DFT results

1. gaseous Ru(tmm)Cl2(CO)2, tmm: trimethylenemethane: r2SCAN-D4//ωB97X-D3(BJ) (remark: a species has a lower, rearranged form) E(triplet) − E(singlet) 55.5 kJ/mol
2. ligand-exchange pathway from ReF6 + AlCl3 to ReClF5 + AlCl2F in the gas phase: ωB97X-D3(BJ) ΔS_r(T = 298 K, P = 1 bar) 17.5 J/(mol K), zero-point energy difference (products minus reactants) 1.5 kJ/mol
3. gas-phase dissociation PMe2(NiPr2) → PMe(NiPr2) + CH3: PBE0-D3(BJ)//ωB97X-D3(BJ) (remark: not checked against measurements) bond dissociation energy at 0 K 2.92 eV
4. Rh(hfac)(CO)2 adsorbed on Rh(100), hfac: hexafluoroacetylacetonate: detailed balance with unit sticking on rev-vdW-DF2 (remark: this method missed its lab check on binding energies) log₁₀ of the desorption rate coefficient in s⁻¹ at 200 °C -26.0, log₁₀ of the desorption rate coefficient in s⁻¹ at 300 °C -18.0, log₁₀ of the desorption rate coefficient in s⁻¹ at 400 °C -12.5
5. amorphous InGaZnO_x (In/Ga/Zn molar ratio 5/1/6), O atom (neighbours Zn at 1.98 Å (which has 4 O), Zn at 1.98 Å (4 O), Zn at 2.07 Å (4 O), In at 2.17 Å (5 O); 2.45 Å from the defect) at an O vacancy holding one H (charge +1; as H on metal; the missing O was bonded to 2 In and 2 Zn; nearest metals In at 1.8 Å, In at 2.1 Å, Zn at 2.4 Å, Zn at 2.7 Å and Zn at 2.9 Å): LAK ΔSCF on r2SCAN geometries (remark: not checked against measurements; a learned potential made the glass; includes a lasting rearrangement of the glass; without the cell's charged background, about 0.2 eV higher per unit of positive charge) O 1s XPS binding energy shift vs. the mean over O atoms in the defect-free film 0.76 eV
6. monoclinic ZrO2, N-N pair (N_O–N_O), in its lowest form at each charge: DD-r2SCAN (remark: the supercell may bias an open shell's anisotropy; not checked against measurements) lowest eigenvalue of the elastic dipole tensor in charge state +3, with the Fermi level at the VBM (positive for lattice expansion) -0.7 eV, middle eigenvalue of the elastic dipole tensor, charge state +3, E_F at the valence band maximum (positive for lattice expansion) 8.1 eV, maximum principal elastic dipole, charge +3, E_F − E_VBM = 0 (positive for expansion) 8.5 eV
7. amorphous InGaZnO4 generated with a cooling rate of 270 K/ps, O atom (neighbours Ga at 1.88 Å (which has 4 O), Zn at 1.98 Å (4 O), In at 2.11 Å (5 O)), defect-free, quenched sample 7, 1 eV broadening, energy scale calibrated to ZnO's measured peak: r2SCAN with a full core hole (remark: such values missed their lab check; a learned potential made the glass) O K-edge absorption onset at a cross section of 0.25 Mb 531.71 eV, O K-edge absorption centroid position in the 528–548 eV window 538.45 eV, 1st peak energy in O K-XANES (of 4 peaks) 533.0 eV, photon energy of O K-edge absorption peak 2 of 4 536.4 eV, photon energy at the 3rd of 4 O K-edge absorption maxima 538.4 eV, O K-edge XAS peak position (4th of 4 peaks) 545.1 eV
8. amorphous InGaZnO_x (In/Ga/Zn molar ratio 10/1/1), In atom (with a share of the trapped electrons; neighbours O at 2.06, 2.21, 2.22, 2.24 and 2.29 Å; nearest metal In at 3.03 Å; 2.75 Å from the defect) at interstitial H (charge -1; as a hydroxyl; nearest metals Zn at 2.5 Å, In at 2.6 Å, In at 2.8 Å, In at 2.9 Å and In at 3.3 Å): HSE06 on r2SCAN geometries (remark: such values missed their lab check, which had only other elements; a learned potential made the glass; it may ionize in a larger cell; metals trap two of the electrons, and in HSE06 such forms are almost never as stable as charge +1) ¹¹⁵In C_Q 192 MHz, EFG asymmetry parameter η 0.83